First-principles data

amorphous SiO₂ with 4.1 OH/nm², band of the O-H stretch of weakly hydrogen-bonded OH bonded to Hf and Si (one mode per cell) at the reacting site after the step (O)2HfCl2* + H2O → (O)2HfCl(OH)* + HCl (earlier: HfCl4 binds at O-H and loses Cl as HCl, then the grafted group loses Cl as HCl to another O-H), cell area 1.5 nm²
functional: r²SCAN+rVV10
remark: such values missed their lab check in r2SCAN+rVV10; one small patch, and a learned potential made the glass; the product may have lower forms
harmonic wavenumber: 3643 cm-1
harmonic wavenumber with D in place of H: 2652 cm-1

an adatom of Fe on free-standing monolayer 2H-MoTe2
functional: hybrid DFT (HSE06)
remark: a charge is only barely stable
most stable charge with Fermi level in mid gap: 1 e
highest stable charge: 1 e
lowest stable charge: -1 e

pristine Pt(111), ordered monolayer of the phosphonic acid C7H9O3P (R-PO(OH)2 → RPO3H* + ½ H2, R = benzyl), 3.75 molecules/nm², 1 per cell
functional: optB88-vdW on rev-vdW-DF2 geometries
remark: this kind of calculation missed its lab check; such changes were mostly too negative; noisy by about 0.05 eV; includes a rearrangement of the surface
change in work function on coating: -1.96 eV

MoSi₂ (molybdenum disilicide) (I4/mmm), antimony on the silicon site (Sb_Si)
functional: optB86b-vdW on r²SCAN geometries
remark: not checked against measurements; may not be converged with the cell's size
solution energy (against bulk Sb and bulk Si): 2.15 eV